{"formula": "α-germanium", "case": "O_i–S_Ge, experimental lattice parameters, charge state +1, Cs symmetry", "xc": "RPBE", "remark": "the cell may be too small", "mean distance from O to 2 Ge neighbours (for the defect's O, 64-site cell, one k-point) [Å]": 1.793, "mean distance from S to 2 Ge neighbours (for the defect's S, 64-site cell, one k-point) [Å]": 2.407}